crystal; symmetry; method; ΔE_f [eV atom⁻¹]
Ca-Ru-Sn compound CaRu₄Sn₆; I-42m; r2SCAN; -0.27
Ba2CaCuV2F14; C2/c; r²SCAN+U; -3.51
La4 P1 S1 Te2; P2/m; r²SCAN+rVV10; -2.04
CaAu₂Si (calcium gold silicide); Cmcm; r2SCAN; -0.59